DFT results

CoSi2 [Fm-3m], fluorite-type structure, in compression along [100], other stresses relaxed by r2SCAN meta-GGA (remark: past the first instability in r2SCAN) => shortest Si–Si bond length at peak stress among bonds present in the unstrained crystal 1.86 Å, d_max(Si–Si) at peak stress over the neighbour pairs of the undeformed lattice 3.04 Å, shortest interatomic distance d(Co–Si) at the highest stress for pairs that were neighbours before straining 2.34 Å, max. Co-Si interatomic distance at max. stress (zero-strain neighbor list) 2.34 Å
(CH3)2NNH2 on NH-precovered Rh(111) (7.9 NH/nm²), surface cell area 1.01 nm² by rev-vdW-DF2 (remark: this method missed its lab check on clean surfaces; it binds differently on the clean surface) => ΔE_ads relative to the clean surface (positive = weaker adsorption) 1.05 eV
wurtzite AlN [P63mc], H on N's site, charge -1, 1 unpaired electron, H relaxed off the site, like an interstitial beside a vacancy by r2SCAN meta-GGA => closest H···Al contact distance among Al atoms adjacent to H or to its site before relaxation 1.69 Å, radial force constant for the shortest H–Al contact (counting Al atoms neighbouring H or its unrelaxed site) 4.9 eV/Å², distance r(H–Al) to the 2nd nearest of the Al atoms adjacent to H or to its site before relaxation 1.92 Å, longitudinal force constant between H and the 2nd nearest of the Al atoms neighboring it or its starting site 0.3 eV/Å², 3rd shortest H–Al distance, counting neighbors of H and of its unrelaxed position 1.94 Å, radial force constant for the 3rd shortest H–Al contact (counting Al atoms neighbouring H or its unrelaxed site) 0.1 eV/Å²
carbon [Fd-3m, #227], primary C recoil, individual trajectory, 184-atom cell, T = 0 K, struck atom bound to 4 C atoms and given 32.6 eV of kinetic energy, directed about 3° from [-1-1-1] and 69° from the direction of a bonding partner, C atom 4.6 Å forward along the recoil axis at a lateral offset of 0.2 Å by r²SCAN molecular dynamics => number of C lattice sites left unoccupied 1, number of displaced atoms remaining (interstitial, off-site or antisite) 2, number of same-species replacements 0.00, final distance of the primary recoil atom from its original lattice site 2.3 Å